Computed values

[HSE06 on r2SCAN geometries] amorphous InGaZnO4 (cooled at 270 K/ps), In atom (bonded to 5 O; to 6 O without the defect; 2.41 Å from the defect) at an O vacancy holding one H (charge +1; as H on metal; the missing O was bonded to 1 In and 3 Zn; nearest metals Zn at 1.9 Å, Zn at 1.9 Å, Zn at 2.3 Å, In at 2.4 Å and Ga at 3.6 Å) (remark: such values missed their lab check, which had only other elements; a learned potential made the glass): ¹¹⁵In C_Q = 310 MHz
[DFT (r2SCAN)] amorphous In-Ga-Zn oxide (In:Ga:Zn = 2:1:1), In atom (bonded to 6 O; 3.14 Å from the defect) at interstitial H (charge -1; as H on metal; nearest metals Zn at 1.7 Å, Zn at 1.8 Å, In at 2.1 Å, In at 3.1 Å and In at 3.3 Å) (remark: such values missed their lab check, which had only other elements; a learned potential made the glass; usually not the lowest form at this charge; the sign means little, as η is near 1): ¹¹⁵In C_Q = 142 MHz, electric field gradient asymmetry parameter = 0.93
[r2SCAN with semicore states] a-In–Ga–Zn–O with cation ratio In:Ga:Zn = 10:1:1, In atom (bonded to 5 O at 2.09 to 2.25 Å), defect-free, quenched sample 4 (remark: such values missed their lab check, which had only other elements; a learned potential made the glass): ¹¹⁵In C_Q = 380 MHz
[HSE06 on r2SCAN geometries] amorphous ternary oxide containing indium and zinc in a mole ratio of 5 to 1, In atom (bonded to 4 O and 1 H; to 5 O without the defect; 1.97 Å from the defect) at an O vacancy holding two H (charge +2; as one H on metal and a hydroxyl; the missing O was bonded to 3 In; nearest metals In at 2.1 Å, In at 2.1 Å, In at 2.3 Å, In at 3.4 Å and In at 3.6 Å) (remark: such values missed their lab check, which had only other elements; a learned potential made the glass; includes a lasting rearrangement of the glass): ¹¹⁵In C_Q = 163 MHz